{"compound": "hexagonal SnInAu₂", "space_group": "P-6m2", "system": "(3+3) SL", "method": "r2SCAN+D3(BJ)-ATM", "volume [Å3/atom]": 22.3}
{"compound": "orthorhombic NiFeMn₂", "space_group": "Cmmm", "method": "r2SCAN-L", "remark": "doubtful: it includes the strain energy of another functional's geometry", "formation enthalpy [eV/atom]": 0.15}